According to PBEsol, the Ta-Nb-Co compound Ta2NbCo9 (P-3m1, No. 164) (+3% uniaxial strain along [11-20]) has a density of states within about 0.4 eV of the Fermi level of 1.119 states/eV per atom, an energy relative to the unstrained cell of 11.51 meV/atom and a uniaxial stress, positive in tension of 10.31 GPa. At the PBE level, MoRuN (I-4m2) shows a density of states within about 0.2 eV of the Fermi level of 0.817 states/eV per atom. At the GLLB-SC level, ScInYGaN4 (P2/m, No. 10) shows a theoretical band gap of 0.8 eV. According to PET-OMat-S (machine-learned potential), Na2CoSiO4 (C2/m, No. 12) has a volume of 10 Å³ per atom. According to HSE06@PBE, wurtzite GaAs has a theoretical band gap of 1.2 eV. Experimentally, GaAs (zincblende, F-43m) has a band gap of 1.42 eV (298 K). According to PBEsol, the hafnium nitride HfN (P63/mmc, No. 194) (+3% biaxial strain in the (0001) plane) (remark: doubtful: the k-mesh, or the interpolation on it, may be too coarse) has a density of states within about 0.2 eV of the Fermi level of 0.244 states/eV per atom and a mean Fermi velocity of 5.156 10⁵ m/s. According to PBEsol, the bismuth iron aluminum oxide Bi2FeAlO6 (R-3, No. 148) (-2% biaxial strain in the (0001) plane) (remark: doubtful) has a hole mass (harmonic mean over directions) of 3.167 m_e. At the r2SCAN+D3(BJ)-ATM level, the gallium sulfide GaS (P63/mmc, No. 194) shows a volume of 18 Å³ per atom. According to PBE, DyFe4C4 (P42/n) has a formation energy of 0.0 eV per atom. At the HSE06 level, a sheet of Zn3CdBr8 shows an ionization energy of 7.9 eV. According to PET-OMAD-S+D3(BJ) (machine-learned potential), MoSeTe (P-3m1, No. 164) (remark: without LO-TO splitting) has a highest zone-center phonon of 325 cm⁻¹. At the rev-vdW-DF2 level, the tin platinum sulfide SnPt2S6 (P-31m, No. 162) shows a formation energy of -0.6 eV per atom. At the PBEsol level, ZnGePAs (P3m1) (on the lattice of ZnPbPAs) shows a mean distance to the nearest neighbour of 2.431 Å and a mean distance from the Ge site to its 4 nearest neighbours of 2.544 Å. At the PBE level, the ruthenium nickel germanide RuNiGe2 (P21, No. 4) (at 4 GPa) shows a density of states at the Fermi level of 0.149 states/eV per atom. According to r²SCAN, BaAl2TiO6 (R32) has a formation energy of -3.0 eV per atom. According to PBE, the magnesium zinc oxide Mg2Zn3O5 (I-4m2, No. 119) has a formation energy of -1.9 eV per atom. According to AM05, the molybdenum tantalum nitride MoTaN2 (P-6m2, No. 187) has a theoretical band gap of 0.0 eV. At the LDA level, Pb2Cd4Se3Te3 (P3m1, No. 156) shows a volume of 33 Å³ per atom. According to PBE, the strontium tin silicide SrSn2Si2 (P-3m1, No. 164) (+2.25% uniaxial strain along [0001]) (remark: doubtful) has a density of states within about 0.2 eV of the Fermi level of 0.275 states/eV per atom. At the HSE06@PBE level, YAlN2 (P3m1) shows a theoretical smallest direct gap of 3.296 eV. At the HSE06@PBE level, HF (Cmc21, No. 36) shows a theoretical smallest direct gap of 10.27 eV. At the GFN1-xTB (tight binding) level, the gallium aluminum nitride Ga6AlN7 (C2/m, No. 12) (remark: doubtful: it relaxed to a cell whose proportions differ from the given one's by over 8%) shows a volume of 11 Å³ per atom. At the r²SCAN level, Cd2SiO4 (I4/mmm, No. 139) (remark: doubtful: it includes the strain energy of another functional's geometry) shows a formation energy of -1.8 eV per atom. According to WC, the indium aluminum sulfide InAlS3 (R-3, No. 148) has a theoretical smallest direct gap of 1.502 eV. At the PBE level, Ga6AlP2As5 (Cm) shows a formation energy of -0.4 eV per atom. At the PBE+U level, Gd6Cu7Zn16 (I-42m) shows a lattice constant a of 8.919 Å and a lattice constant c of 12.61 Å. According to r²SCAN, the calcium scandium niobium oxide Ca2ScNbO6 (P4/mmm, No. 123) (remark: doubtful: it includes the strain energy of another functional's geometry) has a formation energy of -3.3 eV per atom. At the PBEsol level, ZnCdC2O6 (R-3, No. 148) shows a volume of 10 Å³ per atom. According to mBJ, the aluminum gallium sulfide AlGaS3 (R3c, No. 161) has an electron effective mass of 0.27 electron masses. At the PET-OMat-S (machine-learned potential) level, the tungsten carbide W2C (Pbcn, No. 60) shows a volume of 13 Å³ per atom. According to PBEsol, the calcium copper aluminum antimonide CaCuAlSb2 (P3m1, No. 156) (+0.75% biaxial strain in the (0001) plane) has a density of states within about 0.2 eV of the Fermi level of 0.105 states/eV per atom, an energy relative to the unstrained cell of 0.977 meV/atom and a mean in-plane stress, positive in tension of 0.939 GPa. According to LDA, the Fe-Bi compound FeBi (Cmcm, No. 63) (remark: not the ground state) has a density of states within about 0.4 eV of the Fermi level of 1.443 states/eV per atom and a largest spin moment on one atom of 2.079 μB.